Calculations on the etch step (*Si)(*SiH)2SiF + H2O(g) → (*Si)(*SiH)SiF(OH) + *SiH2 (H2O breaking the Si-Si chain bond) on Si(110), with one H on each top Si atom (1.25 nm² cell) with HSE06-D3(BJ)//r2SCAN+rVV10 with a ωB97M-V cluster correction (remark: not checked against measurements) yield an adsorption energy before reaction (negative if bound) of -0.21 eV and a reaction energy (from the separated reactants to the product) of -0.07 eV.

Calculations on the etch step (*O)3GeF + HCl(g) → (*O)2GeClF + *OH (HCl breaking the Ge-O back bond; Ge in place of the reacting Si atom) on single-silanol-terminated (101) surface of α-cristobalite SiO₂ with a hydroxyl density of 4.9 nm⁻² (1.63 nm² cell) with rev-vdW-DF2//r2SCAN+rVV10 (remark: not checked against measurements) yield an adsorption energy before reaction (negative if bound) of -0.25 eV, a reaction energy (from the separated reactants to the product) of 0.04 eV and a reaction energy (from the separated reactants to the product, at the best site found) of -0.36 eV.

Calculations on the reaction Ge2H6(g) → GeH3* + GeH3* (dissociative adsorption; the two halves go to facing atoms of two dimer rows) at whichever two nearby dimer atoms give the lowest path (bare Ge and bare Ge) on adsorbate-free Si(001)-(2×1) surface whose three outermost layers are germanium (2.36 nm² cell) with RPBE//r2SCAN+rVV10 (remark: not checked against measurements) yield an adsorption energy before reaction (negative if bound) of 0.14 eV, a reaction energy (from the separated reactants to the product) of -0.45 eV and a reaction energy (from the separated reactants to the product, at the best site found) of -0.97 eV.

Calculations on the reaction HfCl4 → HfCl3* + Cl* (dissociative adsorption) on bare amorphous HfO2 (1.19 nm² cell) with RPBE//r2SCAN+rVV10 (remark: not checked against measurements; includes a rearrangement of the surface; one patch of a glass that a learned potential made) yield an adsorption energy before reaction (negative if bound) of -0.84 eV.

With r2SCAN+rVV10, we obtain for the etch step *TiCl2 + HCl(g) → *TiCl2-Cl + H (on 1 O) (HCl splitting its H-Cl bond) on chlorine-terminated rutile TiO₂ (110) facet with 2.6 bridging and 2.6 singly coordinated Cl per nm² (at a site where one Ti atom starts bonded to O at 1.83, O at 1.84, O at 1.96, O at 2.01, Cl at 2.47, Cl at 2.50 Å, 1.15 nm² cell) (remark: not checked against measurements; includes the strain of a crowded layer; sensitive to the slab's thickness) an adsorption energy before reaction (negative if bound) of -0.68 eV.

With RPBE//r2SCAN+rVV10, we obtain for the reaction Hf-N-H* + Si2Cl6 → Hf-N-Si(SiCl3)Cl2* + HCl (next cycle's ligand exchange; following N-H* + HfCl4 → N-HfCl3* + HCl and then N-HfCl3* + NH3 → N-HfCl2(NH2)* + HCl and then N-HfCl2(NH2)* + NH3 → N-HfCl(NH2)2* + HCl and then N-HfCl(NH2)2* + NH3 → N-Hf(NH2)3* + HCl; the grafted Hf is bonded to one N and two NH2 of the surface; SiCl3 = trichlorosilyl) on NH₂/NH-terminated β-Si₃N₄(0001) (6.0 NH₂ nm⁻², 6.0 NH nm⁻²) (1.50 nm² cell) (remark: not checked against measurements) an adsorption energy before reaction (negative if bound) of -0.07 eV, a reaction energy (from the separated reactants to the separated products) of 0.23 eV and a reaction energy (from the separated reactants to the separated products, at the best site found) of -0.14 eV.

With RPBE//r2SCAN+rVV10, we obtain for the reaction NH3(g) + CH3* → NH2* + CH4(g) (exchange with a surface group; the molecule's H atom bonds to the surface group's C atom, and the rest of the molecule stays on the surface) at a surface Ga atom on otherwise clean GaN(101̄0) under −3.0% in-plane strain (a neighbouring N bears H, 1.24 nm² cell) (remark: not checked against measurements) an adsorption energy before reaction (negative if bound) of -1.05 eV, a reaction energy (from the separated reactants to the separated products) of -0.69 eV, a reaction energy (from the separated reactants to the adsorbed products, before desorption) of -0.55 eV and a desorption energy of the gaseous product of -0.14 eV.

Calculations on the reaction C2H2(g) → C2H2* (addition to dangling bonds; one C atom bonds to each site) at the two atoms of one dimer (bare Ge and bare Ge) on otherwise hydrogen-covered germanium (001)-(2×1) surface (2.56 nm² cell) with RPBE//r2SCAN+rVV10 (remark: not checked against measurements) yield an adsorption energy before reaction (negative if bound) of -0.02 eV and a reaction energy (from the separated reactants to the product) of -1.36 eV.

With HSE06-D3(BJ)//r2SCAN+rVV10, we obtain for the reaction O-H* + SiMe3(NC4H8) → O-SiMe3* + pyrrolidine (first ligand exchange) on hydroxyl-covered α-Al₂O₃(0001) surface bearing 15.3 bridging OH groups nm⁻² (1.37 nm² cell) (remark: not checked against measurements) an adsorption energy before reaction (negative if bound) of -0.98 eV, a reaction energy (from the separated reactants to the separated products) of -0.58 eV, a reaction energy (from the separated reactants to the adsorbed products, before desorption) of -1.08 eV and a desorption energy of the gaseous product of 0.50 eV.